First-principles data

We ran BEEF-vdW on rev-vdW-DF2 geometries on an ordered monolayer of the amine C10H6F17N (R-NH2 → RNH2*, R = 1H,1H,2H,2H-perfluorodecyl) on pristine (111) facet of Cu (remark: this kind of calculation missed its lab check) and found that its packing density with the lowest energy per molecule (out of 2.6, 3.04 and 3.64) is 3.04 molecules/nm². When an ordered monolayer of the alcohol C4H10O (R-OH → RO* + H*, R = butyl, H* on a surface anion) on clean Cu2O(111) surface is calculated with optB88-vdW on rev-vdW-DF2 geometries (remark: this kind of calculation missed its lab check; a non-stoichiometric surface may be more stable; at one density or more, not every molecule is bonded to the surface; at one density or more, protons moved, so the layer isn't quite the equation's product; at one density or more, includes a rearrangement of the surface), the packing density with the lowest energy per molecule (out of 3.23 and 4.84) is 3.23 molecules/nm². We ran rev-vdW-DF2 on an ordered monolayer of the alcohol C8H18O (R-OH → RO* + H*, R = octyl, H* on a surface anion) on clean monoclinic HfO2(001) (remark: this kind of calculation missed its lab check) and found that its packing density with the lowest energy per molecule (out of 2.53 and 3.79) is 2.53 molecules/nm².